DFT results

Calculations on Zn in place of one Si atom 5.6 Å below the Si-terminated ZrSi2(021) surface (axes c < a < b) with rev-vdW-DF2 (remark: this method missed its lab check on pure metals) yield a substitution energy (Zn taken from solid Zn, Si returned to solid Si) of 0.72 eV.
Calculations on the Zr-vacancy pair (Zr_Al–V_Al) in aluminium nitride (AlN) (charge 0, spin 1, about Cs symmetry, nucleus: N with 2 Al at 1.81 Å and 1 Zr at 1.95 Å, 3.31 Å from the atom with the most spin) with r²SCAN on HSE06 geometries yield a quadrupole coupling eQVzz/h of ¹⁴N of -1.30 MHz and a net spin on the atom (in its Voronoi cell) of 0.053 electrons.
With PBEsol, we obtain for diffusion of the pair of substitutional Al and a vacancy on Si sites along the (011) twin boundary in C54 TiSi2 (with a the shortest axis and c the longest) (remark: not checked against measurements) a segregation energy from the same defect in bulk TiSi2 (negative if bound) of -0.45 eV.
Calculations on Y on Zr's site next to a vacancy of O in HfZrO4 in Pc (polar orthorhombic phase, Hf and Zr in alternate (001) planes, charge 0, spin 1/2, on the O site with 1 Hf and 2 Zr at a mean 2.11 Å, about C1 symmetry, nucleus: O with 2 Hf at 2.04 to 2.13 Å and 1 Zr at 2.17 Å, 2.13 Å from the atom with the most spin) with HSE06 yield a net p spin on the atom (in its PAW sphere) of 0.007 electrons.
Calculations on the gas-phase oxidative addition NbCp(CO)3 + HI → NbHCpI(CO)3 with ωB97X-D3(BJ) yield a Hirshfeld charge on the Nb in the product of 0.34 e.
Calculations on a single Mn adatom on monolayer WS2 with r²SCAN+rVV10 (remark: this method missed its lab check on barriers; functionals disagree on its spin) yield a hopping diffusion barrier in the easiest direction of 0.142 eV.
Calculations on the As-Pt pair (As_Si–Pt_Si) in elemental silicon (Si) (net spin 1 μB at charge 0 and 2 μB at charge -1) with r²SCAN (remark: the spin is unsure; one charge would lose its carrier to a band; such energies were too low in their lab check) yield a vertical photoionization energy (electron release from charge -1) of 0.07 eV and a vertical emission energy if radiative (hole capture at charge -1) of 0.70 eV.
With ωB97M-V/SMD//B3LYP-D4, we obtain for the reaction H2O2 + Ge(OH)2(GeH3)(OGeH3) → Ge(OH)2(OOH)(GeH3) + GeH3(OH) in aqueous solution (undissociated molecules at 1 mol/L in pure water, no explicit solvent) (remark: checked against only a few measurements) a Gibbs energy of reaction at 25 °C of 8.7 kJ/mol and an electronic energy of reaction of 12.7 kJ/mol.
Calculations on SiCl2CH3* → CH3* + SiCl2* on Si-terminated Mo5Si3(110) with rev-vdW-DF2 (remark: not checked against measurements) yield a reaction energy (each species adsorbed separately) of -0.12 eV.
Calculations on an In atom (bonded to 5 O at 2.08 to 2.22 Å) in amorphous ternary oxide containing indium and zinc in a mole ratio of 1 to 3 (defect-free, quenched sample 5) with HSE06 on r²SCAN geometries (remark: such values missed their lab check, which had only other elements; a learned potential made the glass) yield a quadrupole coupling C_Q of ¹¹⁵In of -163 MHz.
With r²SCAN+rVV10, we obtain for Al,Ta-codoped polar orthorhombic ZrO2 (Pca2₁) with 6.25% Al and 6.25% Ta on the cation sites ((001) film at -2% biaxial strain, one quasi-random Zr28Al2Ta2O64 cell, uniform polarization reversal through the tetragonal structure) (remark: not checked against measurements) a switching barrier of 40.6 meV per formula unit, an energy of the reversed state relative to the start, with the dopants left in place of 2.1 meV per formula unit and a spontaneous polarization (half the charge switched along c) of 56.5 μC/cm².
With PW6B95-D3(BJ)//ωB97X-D3(BJ), we obtain for the gas-phase ligand exchange MoF6 + Ga(CH3)3 → Mo(CH3)F5 + Ga(CH3)2F (remark: not checked against measurements) a reaction enthalpy at 298 K of -14.0 kJ/mol.